- Zn3SbI3 (Pm): r²SCAN+rVV10 splitting of the top two valence bands 0.54 eV
- Y2CuAu3 (P4mm): r2SCAN ρ × λ (worst axis) 17.2 ×10⁻¹⁶ Ω m²
- Ca2ScCrO6 (P2_1/c): HSE06 magnitude of the largest Cr magnetic moment within atomic spheres 0.92 μ_B
- PaNiRh2 (P4/mmm): r2SCAN Pa 6d projected DOS at the Fermi level (states/eV per Pa atom) 0.17, Pa 5f projected DOS at the Fermi level (states/eV per Pa atom) 0.20, Ni 3d projected DOS at the Fermi level (states/eV per Ni atom) 1.05, Rh 4d projected DOS at the Fermi level (states/eV per Rh atom) 0.60
- Zr4C2SbTe (P-6m2): r2SCAN density of states at the Fermi energy including spin-orbit interaction 0.38 per eV per atom
- HfTi2NiCu2Al3 (Amm2): r2SCAN average volume per atom 14.9 Å³ per atom
- LaAuZn3 (Cmcm): r2SCAN reflectivity at 450 nm 58 %, reflectivity at 550 nm 60 %, reflectivity at 633 nm 62 %, reflectivity at 650 nm 63 %
- Sc2ZrNi3 (Cmmm): r2SCAN density of electronic states at εF 0.75 per eV per atom